crystal & symmetry & system & functional & remark & result \\
\hline
CaPbHfTiO6 & I-4, no. 82 & ε_biax = +2% in the (110) plane & GGA-PBE & - & energy relative to the unstrained cell 8.082 meV/atom; mean in-plane stress, positive in tension 4.644 GPa \\
Ge3Si3N8 & R-3m & -2.4% uniaxial strain along [0001] & PET-OMAD-S (machine-learned potential) & - & energy relative to the unstrained cell 10.16 meV/atom; uniaxial stress, positive in tension -15.16 GPa \\
CdZnO2 & P3m1 & -0.5% biaxial strain in the (0001) plane & GGA-PBEsol & - & energy relative to the unstrained cell 0.366 meV/atom; mean in-plane stress, positive in tension -0.708 GPa \\
LuScSi2O7 & C2, no. 5 & ε_biax = -3% in the (001) plane & MACE-MPA-0 (machine-learned potential) & - & energy relative to the unstrained cell 16.39 meV/atom; mean in-plane stress, positive in tension -7.260 GPa \\
PbZnO2 & P4mm, no. 99 & -1.2% strain applied along the [110] axis & rev-vdW-DF2 & - & energy relative to the unstrained cell 1.257 meV/atom; uniaxial stress, positive in tension -2.028 GPa \\
HfSTe & - & two-dimensional crystal, biaxial strain ε_∥ = +1% & PET-MAD-S 1.6 (machine-learned potential) & - & energy relative to the unstrained cell 2.102 meV/atom; mean in-plane stress, positive in tension 0.776 N/m \\
HfO2 & P42/nmc & +2.4% uniaxial strain along [001], other dimensions held & MACE-MPA-0+D3(BJ) (machine-learned potential) & - & energy relative to the unstrained cell 5.377 meV/atom; uniaxial stress, positive in tension 6.144 GPa \\
Cs3BiSbBr9 & P3m1, no. 156 & [1-100] axis strained by +2.4%, remaining dimensions unchanged & PET-OMAD-S (machine-learned potential) & - & energy relative to the unstrained cell 1.077 meV/atom; uniaxial stress, positive in tension 0.361 GPa \\
příbramite (CuSbSe2) & Pnma, no. 62 & ε_biax = +3% in the (001) plane & MACE-MPA-0 (machine-learned potential) & - & energy relative to the unstrained cell 7.876 meV/atom; mean in-plane stress, positive in tension 1.576 GPa \\
ordered NbAs0.125P0.875 & C2, no. 5 & ε_biax = +1.5% in the (001) plane & GGA-PBE & - & energy relative to the unstrained cell 8.705 meV/atom; mean in-plane stress, positive in tension 5.809 GPa \\
NiIn2SnO6 & P-6m2, no. 187 & +3.6% (0001) biaxial strain, out-of-plane dimension fixed & GGA-PBEsol & doubtful & energy relative to the unstrained cell 32.87 meV/atom \\
ordered Sn0.75Ge0.25O2 & Cmmm, no. 65 & -3% strain applied along the [001] axis & rigid-ion Morse (force field) & - & energy relative to the unstrained cell 12.61 meV/atom; uniaxial stress, positive in tension -12.19 GPa \\